Computed values

[GGA-PBEsol] hexagonal K₂ThCl₆ (P-62m) (remark: with a line 81% as strong at 193 cm⁻¹): wavenumber of the most intense Raman band in the region above 50 cm⁻¹ = 257 cm-1
[r²SCAN+rVV10] trigonal InGeAsS (P3m1): bulk modulus B0 = 33 GPa